* m-hafnium oxide, Se<sub>O</sub>, charge +3, spin 1/2, on the O site with 3 Hf at a mean 2.08 Å, about C1 symmetry, nucleus: O with 3 Hf at 2.07 to 2.16 Å, 2.53 Å from the atom with the most spin: DD-PBE0 on HSE06 geometries (remark: this charge is never the stable one) ¹⁷O Fermi contact term -35.5 MHz, electron–nuclear dipolar coupling constant T for ¹⁷O (A∥ = A<sub>iso</sub> + 2T) -18.2 MHz, ¹⁷O quadrupolar coupling constant C<sub>Q</sub> 1.62 MHz, N↑ − N↓ in the atom's Voronoi cell 0.114 electrons
* m-zirconia, Ca<sub>Zr</sub>, charge -1, spin 1/2, about C1 symmetry, nucleus: O with 2 Zr at 2.12 to 2.22 Å and 1 Ca at 2.28 Å, with the most spin: HSE (remark: this charge is never the stable one) ¹⁷O Fermi contact term -40.5 MHz, electron–nuclear dipolar coupling constant T for ¹⁷O (A∥ = A<sub>iso</sub> + 2T) -125 MHz, ¹⁷O quadrupolar coupling constant C<sub>Q</sub> -15.3 MHz, EFG asymmetry (V<sub>xx</sub> − V<sub>yy</sub>)/V<sub>zz</sub> 0.12, N↑ − N↓ in the atom's Voronoi cell 0.859 electrons, s contribution to the site's PAW-sphere spin magnetisation 0.011 electrons
* cubic yttrium oxide [Ia-3, #206], Hf<sub>Y</sub>–Hf<sub>Y</sub>, charge -1, spin 1/2, on the Y site with 6 O at a mean 2.28 Å and the Y site with 6 O at a mean 2.28 Å, about C1 symmetry, nucleus: O with 4 Y at 2.23 to 2.34 Å, 2.27 Å from the atom with the most spin: HSE ¹⁷O Fermi contact term -14.9 MHz, electron–nuclear dipolar coupling constant T for ¹⁷O (A∥ = A<sub>iso</sub> + 2T) -2.85 MHz, ¹⁷O quadrupolar coupling constant C<sub>Q</sub> -0.68 MHz, EFG asymmetry (V<sub>xx</sub> − V<sub>yy</sub>)/V<sub>zz</sub> 0.40, N↑ − N↓ in the atom's Voronoi cell 0.055 electrons, s contribution to the site's PAW-sphere spin magnetisation 0.002 electrons
* MgO (magnesium oxide), Ti<sub>Mg</sub>–Ga<sub>Mg</sub>, charge -1, spin 1, about C2v symmetry, nucleus: O with 5 Mg at 1.97 to 2.15 Å, 3.63 Å from the atom with the most spin, mean of 2 alike: r2SCAN on HSE06 geometries (remark: in a test radical the isotropic part was over 25% off the all-electron value) ¹⁷O Fermi contact term 0.33 MHz, electron–nuclear dipolar coupling constant T for ¹⁷O (A∥ = A<sub>iso</sub> + 2T) -0.81 MHz
* alpha-alumina, Va<sub>O</sub>–Y<sub>Al</sub>, charge +1, spin 1/2, about C1 symmetry, nucleus: O with 4 Al at 1.88 to 2.09 Å, 1.94 Å from the atom with the most spin: HSE ¹⁷O Fermi contact term -18.5 MHz, electron–nuclear dipolar coupling constant T for ¹⁷O (A∥ = A<sub>iso</sub> + 2T) -4.06 MHz, ¹⁷O quadrupolar coupling constant C<sub>Q</sub> 1.18 MHz, EFG asymmetry (V<sub>xx</sub> − V<sub>yy</sub>)/V<sub>zz</sub> 0.73, N↑ − N↓ in the atom's Voronoi cell 0.030 electrons, s contribution to the site's PAW-sphere spin magnetisation 0.002 electrons
* monoclinic gallium oxide, Be<sub>Ga</sub>–Al<sub>Ga</sub>, charge +1, spin 1, on the Ga site with 4 O at a mean 1.84 Å and the Ga site with 6 O at a mean 2.00 Å, about C1 symmetry, nucleus: O with 1 Be at 1.73 Å and 2 Ga at 1.93 to 2.13 Å, 2.67 Å from the atom with the most spin: HSE ¹⁷O Fermi contact term -33.1 MHz, electron–nuclear dipolar coupling constant T for ¹⁷O (A∥ = A<sub>iso</sub> + 2T) -57.8 MHz, ¹⁷O quadrupolar coupling constant C<sub>Q</sub> -10.1 MHz, EFG asymmetry (V<sub>xx</sub> − V<sub>yy</sub>)/V<sub>zz</sub> 0.21, N↑ − N↓ in the atom's Voronoi cell 0.745 electrons, s contribution to the site's PAW-sphere spin magnetisation 0.014 electrons
* rutile (titanium dioxide), Ir<sub>Ti</sub>, charge +3, spin 1, about D2h symmetry, nucleus: O with 3 Ti at 1.93 to 2.01 Å, 3.5 Å from the atom with the most spin, mean of 4 alike: r2SCAN on HSE06 geometries (remark: the ground state is unsure; in a test radical the isotropic part was over 25% off the all-electron value) ¹⁷O Fermi contact term -0.95 MHz, electron–nuclear dipolar coupling constant T for ¹⁷O (A∥ = A<sub>iso</sub> + 2T) -1.16 MHz
* α-quartz silica [P3<sub>2</sub>21, #154], Cu<sub>i</sub>–Hf<sub>Si</sub>, charge +2, spin 1/2, about C1 symmetry, nucleus: O with 2 Si at 1.65 to 1.66 Å and 1 Cu at 2.24 Å, 2.24 Å from the atom with the most spin: HSE ¹⁷O Fermi contact term -18.9 MHz, electron–nuclear dipolar coupling constant T for ¹⁷O (A∥ = A<sub>iso</sub> + 2T) -5.96 MHz, N↑ − N↓ in the atom's Voronoi cell 0.029 electrons, s contribution to the site's PAW-sphere spin magnetisation 0.002 electrons, l = 1 component of the spin population in the atom's PAW sphere 0.026 electrons